Calculated properties

Q: What does SevenNet-l3i5 (machine-learned potential) give for orthorhombic YbPdIr [Imma]?
A: The G_VRH is 46.24 GPa, the E_VRH is 125.5 GPa, the maximum zone-centre phonon frequency ω_max of the modelled cell is 262.7 cm-1, the Hill-averaged Poisson ratio is 0.356, the polycrystalline P-wave velocity is 3.806 km s⁻¹ and the shear sound speed (polycrystalline) is 1.797 km s⁻¹.

Task: estimate the PET-OMAD-S (machine-learned potential) result for irarsite (IrAsS) [P213].
Answer: G_VRH 102.3 GPa, E_VRH 254.8 GPa, single-crystal elastic constant C11 338.1 GPa, single-crystal elastic constant C12 81.61 GPa, single-crystal elastic constant C44 87.87 GPa and Hill-averaged Poisson ratio 0.246

Q: What does PET-OMat-S+D3(BJ) (machine-learned potential) give for InGeTe3 [P-31m]?
A: The G_VRH is 15.19 GPa, the E_VRH is 37.91 GPa, the single-crystal elastic constant C11 is 70.14 GPa, the single-crystal elastic constant C12 is 21.33 GPa, the single-crystal elastic constant C13 is 13.85 GPa and the single-crystal elastic constant C33 is 23.25 GPa.

Q: What does PET-OMat-S (machine-learned potential) give for V2FeGa [Ama2]?
A: The G_VRH is 81.56 GPa, the E_VRH is 210.8 GPa, the Hill-averaged Poisson ratio is 0.292, the polycrystalline P-wave velocity is 6.113 km s⁻¹, the shear sound speed (polycrystalline) is 3.311 km s⁻¹ and the elastic-constant Debye temperature TD is 471.6 K.

Task: estimate the MACE-MPA-0 (machine-learned potential) result for cubic CuNi5Se8 [F-43m].
Answer: G_VRH 30.71 GPa, E_VRH 82.40 GPa, single-crystal elastic constant C11 124.1 GPa, single-crystal elastic constant C12 68.06 GPa, single-crystal elastic constant C44 32.64 GPa and Hill-averaged Poisson ratio 0.342

Task: estimate the MACE-MPA-0 (machine-learned potential) result for cubic MgTiAuAg [F-43m].
Answer: G_VRH 37.61 GPa, E_VRH 99.68 GPa, single-crystal elastic constant C11 115.8 GPa, single-crystal elastic constant C12 84.73 GPa, single-crystal elastic constant C44 66.95 GPa and Hill-averaged Poisson ratio 0.325

Task: estimate the PBEsol result for tetragonal SrIr4Ga2Ge4 [I-42m].
Answer: G_VRH 85.75 GPa, E_VRH 216.6 GPa, single-crystal elastic constant C11 260.1 GPa, single-crystal elastic constant C12 67.08 GPa, single-crystal elastic constant C13 108.5 GPa and single-crystal elastic constant C33 292.9 GPa

Q: What does PET-OMAD-S (machine-learned potential) give for tetragonal Mg2HfZn3 [P4/mmm]?
A: The G_VRH is 39.49 GPa, the E_VRH is 99.68 GPa, the single-crystal elastic constant C11 is 100.2 GPa, the single-crystal elastic constant C12 is 60.10 GPa, the single-crystal elastic constant C13 is 54.56 GPa and the single-crystal elastic constant C33 is 91.29 GPa.

Q: What does PET-OMat-S (machine-learned potential) give for tetragonal MgGa2GeN4 [I-42m]?
A: The G_VRH is 93.95 GPa, the E_VRH is 234.5 GPa, the single-crystal elastic constant C11 is 238.8 GPa, the single-crystal elastic constant C12 is 108.5 GPa, the single-crystal elastic constant C13 is 121.0 GPa and the single-crystal elastic constant C33 is 217.2 GPa.

Q: What does PET-OMAD-S (machine-learned potential) give for monoclinic Ca2GaGeAs [P21/m]?
A: The G_VRH is 19.04 GPa, the E_VRH is 48.30 GPa, the Hill-averaged Poisson ratio is 0.269, the polycrystalline P-wave velocity is 3.913 km s⁻¹, the shear sound speed (polycrystalline) is 2.201 km s⁻¹ and the elastic-constant Debye temperature TD is 248.9 K.

Q: What does PET-OMat-S (machine-learned potential) give for orthorhombic SrCuInSe3 [Cmcm]?
A: The G_VRH is 10.06 GPa, the E_VRH is 28.06 GPa, the maximum zone-centre phonon frequency ω_max of the modelled cell is 175.9 cm-1, the Hill-averaged Poisson ratio is 0.394, the polycrystalline P-wave velocity is 3.155 km s⁻¹ and the shear sound speed (polycrystalline) is 1.320 km s⁻¹.

Q: What does PET-OMAD-S (machine-learned potential) give for tetragonal V5Ga3 [I-4m2]?
A: The G_VRH is 33.98 GPa, the E_VRH is 95.03 GPa, the single-crystal elastic constant C11 is 172.5 GPa, the single-crystal elastic constant C12 is 169.9 GPa, the single-crystal elastic constant C13 is 126.3 GPa and the single-crystal elastic constant C33 is 212.1 GPa.

Task: estimate the SevenNet-0 (machine-learned potential) result for tetragonal V6ZnHgN [I4/mmm].
Answer: G_VRH 41.58 GPa, E_VRH 115.0 GPa, maximum zone-centre phonon frequency ω_max of the modelled cell 512.2 cm-1, mixing energy relative to V6Zn2N and V6Hg2N in the P4/mmm structure -7.829 meV/atom, Hill-averaged Poisson ratio 0.384 and polycrystalline P-wave velocity 5.221 km s⁻¹

Task: estimate the PET-OMat-S (machine-learned potential) result for K2CdGeSe2S2 [C2].
Answer: G_VRH 10.52 GPa, E_VRH 27.09 GPa, maximum zone-centre phonon frequency ω_max of the modelled cell 345.9 cm-1, mixing energy relative to K2CdGeSe4 and K2CdGeS4 in the I-42m structure 4.039 meV/atom, Hill-averaged Poisson ratio 0.287 and polycrystalline P-wave velocity 3.106 km s⁻¹

Task: estimate the PET-OMAD-S (machine-learned potential) result for orthorhombic SrCaNH [Imma].
Answer: G_VRH 51.56 GPa, E_VRH 117.8 GPa, maximum zone-centre phonon frequency ω_max of the modelled cell 853.5 cm-1, mixing energy relative to Sr2NH and Ca2NH in the Fd-3m structure 18.96 meV/atom, Hill-averaged Poisson ratio 0.142 and polycrystalline P-wave velocity 6.027 km s⁻¹

Task: estimate the PBEsol result for orthorhombic InVO4 [Cmcm].
Answer: G_VRH 41.62 GPa, E_VRH 106.8 GPa, Hill-averaged Poisson ratio 0.282, polycrystalline P-wave velocity 5.419 km s⁻¹, shear sound speed (polycrystalline) 2.984 km s⁻¹ and elastic-constant Debye temperature TD 414.8 K

Q: What does PBEsol give for trigonal CsInVCl6 [P312] (remark: not the ground state)?
A: The G_VRH is 7.68 GPa, the E_VRH is 20.23 GPa, the single-crystal elastic constant C11 is 36.96 GPa, the single-crystal elastic constant C12 is 16.84 GPa, the single-crystal elastic constant C13 is 11.44 GPa and the single-crystal elastic constant C33 is 21.26 GPa.

Task: estimate the PET-MAD-S 1.6 (machine-learned potential) result for RaPtBr6 [R-3m].
Answer: G_VRH 10.59 GPa, E_VRH 27.23 GPa, single-crystal elastic constant C11 25.33 GPa, single-crystal elastic constant C12 12.40 GPa, single-crystal elastic constant C13 18.44 GPa and single-crystal elastic constant C33 62.04 GPa

Task: estimate the r2SCAN result for CaBi2O4 [C2/m].
Answer: G_VRH 29.68 GPa, E_VRH 74.86 GPa, Hill-averaged Poisson ratio 0.261, polycrystalline P-wave velocity 3.588 km s⁻¹, shear sound speed (polycrystalline) 2.040 km s⁻¹ and elastic-constant Debye temperature TD 260.7 K

Task: estimate the r2SCAN result for monoclinic TaNbO5 [Cm] (remark: doubtful: it relaxed to a cell whose proportions differ from the given one's by over 8%).
Answer: G_VRH 24.42 GPa, E_VRH 64.99 GPa, mixing energy relative to Ta2O5 and Nb2O5 in the C2/m structure 2.013 meV/atom, Hill-averaged Poisson ratio 0.331, polycrystalline P-wave velocity 4.459 km s⁻¹ and shear sound speed (polycrystalline) 2.242 km s⁻¹

Task: estimate the PBEsol result for NaBaBO3 [C2/m].
Answer: G_VRH 30.65 GPa, E_VRH 80.41 GPa, Hill-averaged Poisson ratio 0.312, polycrystalline P-wave velocity 4.980 km s⁻¹, shear sound speed (polycrystalline) 2.604 km s⁻¹ and elastic-constant Debye temperature TD 365.0 K

Q: What does PET-OMAD-S (machine-learned potential) give for tetragonal Au4In5Sn3 [I-42m]?
A: The G_VRH is 9.62 GPa, the E_VRH is 27.54 GPa, the single-crystal elastic constant C11 is 82.48 GPa, the single-crystal elastic constant C12 is 60.25 GPa, the single-crystal elastic constant C13 is 60.25 GPa and the single-crystal elastic constant C33 is 82.74 GPa.

Q: What does MACE-MPA-0+D3(BJ) (machine-learned potential) give for Li6Nb2O7 [P-1]?
A: The G_VRH is 62.10 GPa, the E_VRH is 157.3 GPa and the Hill-averaged Poisson ratio is 0.267.

Task: estimate the SevenNet-0 (machine-learned potential) result for CaMg5Ga2 [Immm] (remark: doubtful: it relaxed to a cell whose proportions differ from the given one's by over 8%).
Answer: G_VRH 13.67 GPa, E_VRH 36.32 GPa, Hill-averaged Poisson ratio 0.329, polycrystalline P-wave velocity 4.471 km s⁻¹, shear sound speed (polycrystalline) 2.260 km s⁻¹ and elastic-constant Debye temperature TD 263.9 K